harmonic transition-state theory on RPBE//rev-vdW-DF2 gives the CH₃C(O)O + O → CH₂C(O)O + OH reaction with all species adsorbed on Rh(100) a log10 of the forward reaction rate per site in s⁻¹ at unit coverages and 200 °C of -2.5, a log10 of the forward reaction rate per site in s⁻¹ at unit coverages and 300 °C of -0.2, a log10 of the forward reaction rate per site in s⁻¹ at unit coverages and 400 °C of 1.4 and a 300 °C reverse rate constant per site at unit coverages, log10(k/s⁻¹) of 4.9.

harmonic transition-state theory on optB88-vdW//rev-vdW-DF2 gives the reaction CHCCHCCH* + O* → CHCCHCC* + OH* on Ir(100) (remark: the same calculation in rev-vdW-DF2 missed its lab check on barriers) a log10 of the forward reaction rate per site in s⁻¹ at unit coverages and 200 °C of 4.6, a log10 of the forward reaction rate per site in s⁻¹ at unit coverages and 300 °C of 6.1, a log10 of the forward reaction rate per site in s⁻¹ at unit coverages and 400 °C of 7.2 and a 300 °C reverse rate constant per site at unit coverages, log10(k/s⁻¹) of 8.4.

harmonic transition-state theory on r²SCAN+rVV10//rev-vdW-DF2 predicts that the reaction Ni(Me-amd)2* → Ni(Me-amd)* + Me-amd* on Al/Ni-terminated NiAl(110) precovered with 5.5 C2H5 per nm² (1.64 nm² cell, Me-amd: N,N'-dimethylacetamidinate) (remark: the same calculation in rev-vdW-DF2 missed its lab check on clean surfaces' barriers; the layer rearranges into a lower form than its reference; the barrier may be far too high, as the path may not begin at the reactant's lowest pose; counts from the reactant's rearranged layer; the top may be too high, as its layer is in a higher form than the reactant's; the search may have missed a lower arrangement of the layer; the barrier may be far too high, as the top wasn't joined to the reactant; getting through the layer probably has a higher barrier; no saddle, as the path falls straight to the products; may be too fast, as any rise to the separated fragments isn't counted) has a log10 k_fwd (s⁻¹) at 200 °C of 2.2, a log10 k_fwd (s⁻¹) at 300 °C of 3.1 and a log10 k_fwd (s⁻¹) at 400 °C of 3.8.

harmonic transition-state theory on optB88-vdW//rev-vdW-DF2 predicts that Mo(CH₂CHCHCH₂)₂(ads) → Mo(CH₂CHCHCH₂)(CH₂CHCCH₂)(ads) + H(ads) on the Mo(110) surface (remark: the same calculation in rev-vdW-DF2 missed its lab check on barriers) has a log10 k_fwd (s⁻¹) at 200 °C of 7.7, a log10 k_fwd (s⁻¹) at 300 °C of 8.6, a log10 k_fwd (s⁻¹) at 400 °C of 9.3 and a 300 °C reverse rate constant per site at unit coverages, log10(k/s⁻¹) of 5.7.

harmonic transition-state theory on rev-vdW-DF2 gives N₂H₄* → NH₂NH* + H* on Ru(0001) already carrying 11.8 × 10¹⁴ F adatoms/cm² (surface cell area 1.02 nm²) (remark: this method missed its lab check on clean surfaces' barriers; the barrier may be too high, as the path starts above the reactants' lowest state) a log10 k_fwd (s⁻¹) at 200 °C of -9.4, a log10 k_fwd (s⁻¹) at 300 °C of -5.4, a log10 k_fwd (s⁻¹) at 400 °C of -2.5 and a 300 °C reverse rate constant per site at unit coverages, log10(k/s⁻¹) of 2.3.

harmonic transition-state theory on RPBE//rev-vdW-DF2 predicts that the reaction Ru(EtCp)2* → Ru(cyclo[C(CHCH3)CHCHCHCH])(EtCp)* + H* on Al-terminated RuAl(100) precovered with 6.2 CH3 per nm² (surface cell area 1.61 nm²) (remark: may be too fast, as any rise to the separated fragments isn't counted; the reactant is unbound in this method, so this means little) has a log10 k_fwd (s⁻¹) at 200 °C of -3.3, a log10 k_fwd (s⁻¹) at 300 °C of -0.4 and a log10 k_fwd (s⁻¹) at 400 °C of 1.6.

harmonic transition-state theory on r²SCAN+rVV10//rev-vdW-DF2 predicts that the reaction HfCpNCl2* + H* → HfCpNCl* + HCl* on Hf/N-terminated HfN(100) (remark: the same calculation in rev-vdW-DF2 missed its lab check on barriers; freeing the products takes more than this barrier; only an estimate, as no saddle converged; a reactant or product has no intact minimum) has a log10 of the forward reaction rate per site in s⁻¹ at unit coverages and 200 °C of -13.0, a log10 of the forward reaction rate per site in s⁻¹ at unit coverages and 300 °C of -8.6 and a log10 of the forward reaction rate per site in s⁻¹ at unit coverages and 400 °C of -5.5.

harmonic transition-state theory on RPBE//rev-vdW-DF2 gives the surface reaction HI(a) → H(a) + I(a) over Si-terminated TaSi₂(101̄2) precovered by Si at 7.9 per nm² (surface cell area 1.53 nm²) (remark: the reactant is unbound in this method, so this means little) a log10 k_fwd (s⁻¹) at 200 °C of 10.9, a log10 k_fwd (s⁻¹) at 300 °C of 11.0 and a log10 k_fwd (s⁻¹) at 400 °C of 11.1.